Computed values

[hybrid DFT (HSE06)] Mn1 Nb1 Se4 V1 (space group Cm, No. 8): computed minimum vertical gap between the valence and conduction bands = 0.66 eV
[hybrid DFT (HSE06)] Cl2 I1 Tl1 (space group P6_3/mmc, No. 194): computed minimum vertical gap between the valence and conduction bands = 3.12 eV, computed electronic band gap E_g with SOC included = 2.88 eV, computed minimum direct band gap with spin-orbit coupling = 2.97 eV
[hybrid DFT (HSE06)] Rb3MnSc2S6 (space group C2/m): computed minimum vertical gap between the valence and conduction bands = 1.46 eV
[hybrid DFT (HSE06)] O3 Pb2 (space group R-3, No. 148): computed minimum vertical gap between the valence and conduction bands = 3.07 eV, computed electronic band gap E_g with SOC included = 2.58 eV, computed minimum direct band gap with spin-orbit coupling = 3.01 eV
[hybrid DFT (HSE06)] K2Ba3Br8 (space group Cmmm): computed minimum vertical gap between the valence and conduction bands = 5.16 eV, computed electronic band gap E_g with SOC included = 5.12 eV
[r²SCAN+U] B4 Ca1 O12 Ti3 (space group C2, No. 5): computed minimum vertical gap between the valence and conduction bands = 0.73 eV
[r²SCAN+rVV10] Po1 S6 Sn2 (space group P-31m, No. 162): computed minimum vertical gap between the valence and conduction bands = 2.14 eV, computed electronic band gap E_g with SOC included = 1.17 eV
[GW (G₀W₀@r²SCAN)] 15R-ZnS (space group R3m, No. 160): computed minimum vertical gap between the valence and conduction bands = 3.75 eV, Z_VBM = 0.78, Z(CBM) = 0.81, computed electronic band gap E_g with SOC included = 3.73 eV, computed minimum direct band gap with spin-orbit coupling = 3.73 eV; vs observed: ZnS (phase not stated): band gap = 3.7 eV (bulk); ZnS (sphalerite, F-43m): band gap = 3.6 eV (at Γ)
[hybrid DFT (HSE06)] C28H40Cl4N2Nb (space group P1, No. 1): computed minimum vertical gap between the valence and conduction bands = 1.92 eV
[hybrid DFT (HSE06)] Cu3 Fr1 S1 Se1 (space group P3m1, No. 156): computed minimum vertical gap between the valence and conduction bands = 2.65 eV, computed electronic band gap E_g with SOC included = 2.58 eV, computed minimum direct band gap with spin-orbit coupling = 2.60 eV
[hybrid DFT (HSE06)] O8 P2 Pa1 V1 (space group P-3m1, No. 164): computed minimum vertical gap between the valence and conduction bands = 2.14 eV
[hybrid DFT (HSE06)] Mg1 Nd2 O6 Sn1 (space group P2_1/c, No. 14) (remark: 4f levels left out): computed minimum vertical gap between the valence and conduction bands = 5.95 eV, computed electronic band gap E_g with SOC included = 5.85 eV, computed minimum direct band gap with spin-orbit coupling = 5.93 eV
[hybrid DFT (HSE06)] I1 Mg1 O6 Tl1 (space group P312, No. 149): computed minimum vertical gap between the valence and conduction bands = 2.28 eV, computed electronic band gap E_g with SOC included = 1.90 eV, computed minimum direct band gap with spin-orbit coupling = 2.29 eV
[hybrid DFT (HSE06)] Ba2 I1 O2 S1 Sb1 (space group P2_1/m, No. 11): computed minimum vertical gap between the valence and conduction bands = 3.68 eV, computed electronic band gap E_g with SOC included = 3.44 eV, computed minimum direct band gap with spin-orbit coupling = 3.61 eV
[r²SCAN+rVV10] AgCuTiTe3 (space group C2/m): computed minimum vertical gap between the valence and conduction bands = 0.28 eV, computed electronic band gap E_g with SOC included = 0.10 eV
[r²SCAN+U] Ba2MnPuO6 (space group Fm-3m): computed minimum vertical gap between the valence and conduction bands = 1.19 eV, computed electronic band gap E_g with SOC included = 0.83 eV